Calculations on ordered ZnS0.8Se0.2 (Cm, No. 8) with SevenNet-0 (machine-learned potential) yield a bulk modulus of 68 GPa.
With PET-MAD-S 1.6 (machine-learned potential), we obtain for NbPt2 (I4/mmm) a bulk modulus of 212 GPa.
Calculations on CdZr4SiC2 (P-6m2, No. 187) with DFT (PBEsol) yield a bulk modulus of 133 GPa.
Calculations on Mo2NbC (Cmcm, No. 63) with PET-MAD-S 1.6 (machine-learned potential) yield a bulk modulus of 228 GPa.
With DFT (PBEsol), we obtain for Cd2SiTe4 (I-42m, No. 121) a bulk modulus of 26 GPa.
Calculations on HfAg2I6 (R-3, No. 148) with PET-OMat-S+D3(BJ) (machine-learned potential) yield a bulk modulus of 18 GPa.
With SevenNet-0 (machine-learned potential), we obtain for K3H2Br (P-3m1) a bulk modulus of 15 GPa.
With WC, we obtain for AlGaBAs3 (P3m1, No. 156) a bulk modulus of 83 GPa.